| crystal | space group | case | theory | result |
|---|---|---|---|---|
| Fe13Ga9 | C2/m | - | PBEsol | density of electronic states g(E) within roughly 0.4 eV on either side of the Fermi level 0.800 states/eV per atom; spin polarization near the Fermi level -42.44 %; largest atomic spin magnetic moment 2.181 Bohr magnetons |
| RhPtNi2Ge2 | P4mm | aluminum-on-germanium substitution (AlGe) (next to 4 Ni, 4 Pt and 1 Rh), dopant: Al, 12.5% | TM | density of electronic states g(E) within roughly 0.4 eV on either side of the Fermi level 0.565 states/eV per atom |
| WPd12 | Im-3 | gold-on-palladium substitution (AuPd), 1 out of 24 | HSEsol | density of electronic states g(E) within roughly 0.4 eV on either side of the Fermi level 0.618 states/eV per atom |
| BaLaSr2Zn | Cmcm | - | PBEsol | density of electronic states g(E) within roughly 0.4 eV on either side of the Fermi level 1.250 states/eV per atom; Ba2Sr2Zn–La2Sr2Zn mixing energy (I4/mmm endmembers as reference) 38.28 meV atom⁻¹ |
| TiCr2 | Fd-3m | - | HSE06 | density of electronic states g(E) within roughly 0.4 eV on either side of the Fermi level 0.389 states/eV per atom |
| Sc2PdGa3 | P63/mmc | neutral hydrogen interstitial (H_i), calculated in a cell of 36 atoms | PBEsol | density of electronic states g(E) within roughly 0.4 eV on either side of the Fermi level 0.744 states/eV per atom |
| Pd7Ni | Fm-3m | - | LDA | density of electronic states g(E) within roughly 0.4 eV on either side of the Fermi level 1.685 states/eV per atom; spin polarization near the Fermi level -22.93 %; largest atomic spin magnetic moment 0.889 Bohr magnetons |
| BaScIrO6 | P312 | - | r²SCAN | density of electronic states g(E) within roughly 0.4 eV on either side of the Fermi level 0.385 states/eV per atom; spin polarization near the Fermi level 91.52 %; largest atomic spin magnetic moment 0.908 Bohr magnetons |